Simulation summary

LAK on r2SCAN geometries run on a-InGaZnO (In:Ga:Zn = 2:1:2), Zn atom (bonded to 4 O; 2.49 Å from the defect) at an O vacancy holding two H (charge 0; as two H on metals; the missing O was bonded to 3 In and 1 Ga; nearest metals Ga at 1.9 Å, In at 2.3 Å, In at 2.6 Å, In at 2.6 Å and Ga at 3.3 Å) (remark: such values missed their lab check; a learned potential made the glass) finished: quadrupole coupling C_Q of ⁶⁷Zn = 29.5 MHz
r²SCAN run on low-density amorphous InGaZnO4 (4.75 g/cm³), Zn atom (neighbours O at 1.89, 1.91 and 2.20 Å; H at 1.65 Å; nearest metal Ga at 2.96 Å; 1.65 Å from the defect) at an O vacancy holding one H (charge +1; as H on metal; the missing O was bonded to 1 In, 1 Ga and 2 Zn; nearest metals Zn at 1.7 Å, Zn at 1.9 Å, Ga at 2.2 Å, In at 2.5 Å and Zn at 3.1 Å) (remark: such values missed their lab check; a learned potential made the glass) finished: quadrupole coupling C_Q of ⁶⁷Zn = 30.8 MHz, field-gradient asymmetry η = 0.70
r²SCAN run on amorphous indium-zinc oxide (1:5 In:Zn), Zn atom (bonded to 4 O at 1.94 to 1.98 Å) (the lower in coupling of 2 such), defect-free, melt-quenched sample 1 (remark: such values missed their lab check; a learned potential made the glass) finished: quadrupole coupling C_Q of ⁶⁷Zn = -11.3 MHz, field-gradient asymmetry η = 0.33
HSE06 on r2SCAN geometries run on a-InGaZnO (In:Ga:Zn = 4:2:3), Zn atom (bonded to 4 O; 3.19 Å from the defect) at an O vacancy holding one H (charge -1; as H on metal; the missing O was bonded to 2 In and 2 Zn; nearest metals Zn at 1.8 Å, Zn at 1.9 Å, In at 2.1 Å, In at 2.5 Å and Zn at 3.6 Å) (remark: such values missed their lab check; a learned potential made the glass; it may ionize in a larger cell; metals trap two of the electrons, and in HSE06 such forms are almost never as stable as charge +1; the sign means little, as η is near 1) finished: quadrupole coupling C_Q of ⁶⁷Zn = 18.9 MHz
r²SCAN run on amorphous In-Ga-Zn oxide (In:Ga:Zn = 2:1:3), Zn atom (bonded to 4 O; 2.53 Å from the defect) at interstitial H (charge -1; as a hydroxyl; nearest metals Ga at 2.4 Å, Zn at 2.5 Å, Zn at 2.5 Å, In at 2.5 Å and Zn at 2.6 Å) (remark: such values missed their lab check; a learned potential made the glass; it may ionize in a larger cell; metals trap two of the electrons, and in HSE06 such forms are almost never as stable as charge +1; includes a lasting rearrangement of the glass) finished: quadrupole coupling C_Q of ⁶⁷Zn = 28.0 MHz, field-gradient asymmetry η = 0.70
LAK on r2SCAN geometries run on a-InGaZnO (In:Ga:Zn = 1:3:2), Zn atom (bonded to 3 O and 1 H; to 4 O without the defect; 1.77 Å from the defect) at an O vacancy holding one H (charge +1; as H on metal; the missing O was bonded to 2 Ga and 1 Zn; nearest metals Ga at 1.9 Å, Zn at 1.9 Å, Ga at 2.4 Å, Ga at 3.7 Å and Zn at 3.9 Å) (remark: such values missed their lab check; a learned potential made the glass) finished: quadrupole coupling C_Q of ⁶⁷Zn = 12.8 MHz
r²SCAN run on amorphous indium-zinc oxide (1:1 In:Zn), Zn atom (bonded to 4 O and 1 H; to 5 O without the defect; 1.82 Å from the defect) at an O vacancy holding one H (charge +1; as H on metal; the missing O was bonded to 1 In and 3 Zn; nearest metals Zn at 1.9 Å, Zn at 2.0 Å, Zn at 2.2 Å, In at 2.4 Å and Zn at 3.0 Å) (remark: such values missed their lab check; a learned potential made the glass) finished: quadrupole coupling C_Q of ⁶⁷Zn = 12.1 MHz, field-gradient asymmetry η = 0.79
r²SCAN run on a-InGaZnO (In:Ga:Zn = 5:1:3), Zn atom (bonded to 4 O at 1.97 to 2.06 Å), defect-free, melt-quenched sample 3 (remark: such values missed their lab check; a learned potential made the glass) finished: quadrupole coupling C_Q of ⁶⁷Zn = 11.2 MHz, field-gradient asymmetry η = 0.49
r2SCAN with semicore states run on amorphous In-Ga-Zn oxide (In:Ga:Zn = 4:1:1), Zn atom (bonded to 5 O at 2.00 to 2.16 Å), defect-free, quenched sample 3 (remark: such values missed their lab check; a learned potential made the glass) finished: quadrupole coupling C_Q of ⁶⁷Zn = 26.9 MHz
r²SCAN run on a-InGaZnO (In:Ga:Zn = 1:3:6), Zn atom (bonded to 4 O; 2.28 Å from the defect) at interstitial H (charge -1; as a hydroxyl; nearest metals Zn at 2.3 Å, Zn at 2.4 Å, Ga at 2.4 Å, Zn at 2.7 Å and Zn at 2.9 Å) (remark: such values missed their lab check; a learned potential made the glass; metals trap two of the electrons, and in HSE06 such forms are almost never as stable as charge +1) finished: quadrupole coupling C_Q of ⁶⁷Zn = -21.1 MHz, field-gradient asymmetry η = 0.88
HSE06 on r2SCAN geometries run on amorphous indium-zinc oxide (1:3 In:Zn), Zn atom (bonded to 4 O; 2.64 Å from the defect) (the lower in coupling of 2 such) at interstitial H (charge +1; as a hydroxyl; nearest metals Zn at 2.5 Å, Zn at 2.5 Å, Zn at 2.6 Å, Zn at 2.6 Å and Zn at 2.6 Å) (remark: such values missed their lab check; a learned potential made the glass; includes a lasting rearrangement of the glass) finished: quadrupole coupling C_Q of ⁶⁷Zn = -27.5 MHz
HSE06 on r2SCAN geometries run on a-InGaZnO (In:Ga:Zn = 3:2:1), Zn atom (bonded to 5 O; 3.98 Å from the defect) at interstitial H (charge -1; as H on metal; nearest metals In at 1.7 Å, In at 2.0 Å, Ga at 2.6 Å, Ga at 2.7 Å and Ga at 3.5 Å) (remark: such values missed their lab check; a learned potential made the glass; usually not the lowest form at this charge; the sign means little, as η is near 1) finished: quadrupole coupling C_Q of ⁶⁷Zn = -28.8 MHz
LAK on r2SCAN geometries run on amorphous Ga-Zn oxide (Ga:Zn = 1:5), Zn atom (bonded to 4 O; 2.95 Å from the defect) at interstitial H (charge -1; as a hydroxyl; nearest metals Zn at 2.4 Å, Zn at 2.4 Å, Zn at 2.4 Å, Ga at 2.9 Å and Zn at 2.9 Å) (remark: such values missed their lab check; a learned potential made the glass; metals trap two of the electrons, and in HSE06 such forms are almost never as stable as charge +1) finished: quadrupole coupling C_Q of ⁶⁷Zn = 21.7 MHz
LAK on r2SCAN geometries run on amorphous In-Ga-Zn oxide (In:Ga:Zn = 1:1:4), Zn atom (neighbours O at 1.89, 1.91 and 1.92 Å; nearest metal Zn at 2.85 Å; 2.32 Å from the defect) at an O vacancy (charge +2; the missing O was bonded to 1 In, 1 Ga and 1 Zn; nearest metals In at 2.2 Å, Zn at 2.3 Å, Ga at 2.8 Å, Zn at 3.1 Å and Zn at 3.4 Å) (remark: such values missed their lab check; a learned potential made the glass) finished: quadrupole coupling C_Q of ⁶⁷Zn = 52.6 MHz, field-gradient asymmetry η = 0.12
r²SCAN run on amorphous In-Ga-Zn oxide (In:Ga:Zn = 5:1:6), Zn atom (bonded to 4 O; 3.32 Å from the defect) at an O vacancy holding one H (charge -1; as H on metal; the missing O was bonded to 1 In and 3 Zn; nearest metals Zn at 1.6 Å, Zn at 1.8 Å, In at 2.0 Å, Zn at 2.2 Å and Zn at 3.1 Å) (remark: such values missed their lab check; a learned potential made the glass; it may ionize in a larger cell; metals trap two of the electrons, and in HSE06 such forms are almost never as stable as charge +1) finished: quadrupole coupling C_Q of ⁶⁷Zn = 25.1 MHz, field-gradient asymmetry η = 0.51
LAK on r2SCAN geometries run on amorphous gallium-zinc oxide (1:1 Ga:Zn), Zn atom (bonded to 4 O; to 5 O without the defect; 2.20 Å from the defect) at an O vacancy (charge 0; the missing O was bonded to 1 Ga and 2 Zn; nearest metals Ga at 1.4 Å, Zn at 1.6 Å, Zn at 2.2 Å, Ga at 3.1 Å and Ga at 3.5 Å) (remark: such values missed their lab check; a learned potential made the glass) finished: quadrupole coupling C_Q of ⁶⁷Zn = -25.8 MHz
HSE06 on r2SCAN geometries run on a-InGaZnO (In:Ga:Zn = 3:1:1), Zn atom (bonded to 4 O; 3.26 Å from the defect) at an O vacancy (charge 0; the missing O was bonded to 3 In; nearest metals In at 1.7 Å, In at 2.0 Å, In at 2.6 Å, Zn at 3.3 Å and In at 3.6 Å) (remark: such values missed their lab check; a learned potential made the glass) finished: quadrupole coupling C_Q of ⁶⁷Zn = 20.4 MHz
r2SCAN with semicore states run on a-InGaZnO (In:Ga:Zn = 2:1:1), Zn atom (bonded to 4 O at 1.92 to 2.12 Å), defect-free, melt-quenched sample 5 (remark: such values missed their lab check; a learned potential made the glass) finished: quadrupole coupling C_Q of ⁶⁷Zn = -18.2 MHz
LAK on r2SCAN geometries run on amorphous Ga-Zn oxide (Ga:Zn = 5:1), Zn atom (neighbours O at 1.94, 2.01, 2.06, 2.10 and 2.22 Å; nearest metal Zn at 2.79 Å; 2.58 Å from the defect) at interstitial H (charge +1; as a hydroxyl; nearest metals Ga at 2.5 Å, Zn at 2.6 Å, Ga at 2.8 Å, Ga at 3.4 Å and Zn at 3.5 Å) (remark: such values missed their lab check; a learned potential made the glass; includes a lasting rearrangement of the glass) finished: quadrupole coupling C_Q of ⁶⁷Zn = 13.8 MHz, field-gradient asymmetry η = 0.62
HSE06 on r2SCAN geometries run on a-InGaZnO (In:Ga:Zn = 2:2:1), Zn atom (bonded to 4 O; 3.10 Å from the defect) at interstitial H (charge +1; as a hydroxyl; nearest metals In at 2.3 Å, In at 2.6 Å, In at 2.7 Å, In at 2.7 Å and Ga at 3.0 Å) (remark: such values missed their lab check; a learned potential made the glass; includes a lasting rearrangement of the glass) finished: quadrupole coupling C_Q of ⁶⁷Zn = 20.0 MHz
HSE06 on r2SCAN geometries run on a-InGaZnO (In:Ga:Zn = 3:1:2), Zn atom (bonded to 5 O; to 6 O without the defect; 2.51 Å from the defect) at an O vacancy (charge 0; the missing O was bonded to 1 In and 3 Zn; nearest metals In at 1.7 Å, Zn at 2.0 Å, Zn at 2.3 Å, Zn at 2.5 Å and Zn at 3.4 Å) (remark: such values missed their lab check; a learned potential made the glass; it may ionize in a larger cell) finished: quadrupole coupling C_Q of ⁶⁷Zn = 26.3 MHz
HSE06 on r2SCAN geometries run on amorphous gallium-zinc oxide (1:2 Ga:Zn), Zn atom (bonded to 4 O at 1.91 to 2.10 Å), defect-free, melt-quenched sample 2 (remark: such values missed their lab check; a learned potential made the glass; the sign means little, as η is near 1) finished: quadrupole coupling C_Q of ⁶⁷Zn = -22.9 MHz
r2SCAN with semicore states run on a-InGaZnO (In:Ga:Zn = 1:1:2), Zn atom (bonded to 4 O at 1.96 to 2.08 Å), defect-free, melt-quenched sample 1 (remark: such values missed their lab check; a learned potential made the glass) finished: quadrupole coupling C_Q of ⁶⁷Zn = -13.3 MHz
LAK on r2SCAN geometries run on amorphous indium-zinc oxide (1:2 In:Zn), Zn atom (neighbours O at 1.94, 2.00 and 2.03 Å; H at 1.61 Å; nearest metal Zn at 2.71 Å; 1.61 Å from the defect) at an O vacancy holding one H (charge +1; as H on metal; the missing O was bonded to 1 In and 3 Zn; nearest metals Zn at 1.6 Å, Zn at 2.3 Å, In at 2.3 Å, Zn at 2.9 Å and Zn at 3.6 Å) (remark: such values missed their lab check; a learned potential made the glass; includes a lasting rearrangement of the glass) finished: quadrupole coupling C_Q of ⁶⁷Zn = 19.4 MHz, field-gradient asymmetry η = 0.73
HSE06 on r2SCAN geometries run on amorphous In-Ga-Zn oxide (In:Ga:Zn = 1:2:1), Zn atom (bonded to 4 O; 3.92 Å from the defect) at an O vacancy (charge 0; the missing O was bonded to 1 In, 2 Ga and 1 Zn; nearest metals In at 1.4 Å, Ga at 1.8 Å, Zn at 2.5 Å, Ga at 2.5 Å and Ga at 3.5 Å) (remark: such values missed their lab check; a learned potential made the glass) finished: quadrupole coupling C_Q of ⁶⁷Zn = -10.5 MHz